sapphire (aluminum oxide), V(O)–Ca(Al), charge +2, spin 1/2, about C1 symmetry, nucleus: Al with 6 O at 1.85 to 1.95 Å, 1.94 Å from the atom with the most spin by HSE06 (remark: the isotropic part lacks core polarization) -> principal ²⁷Al hyperfine coupling of smallest magnitude -14.0 MHz, aluminum-27 A-tensor principal value ranked second by magnitude -17.1 MHz, aluminum-27 A-tensor principal value with the largest magnitude -17.3 MHz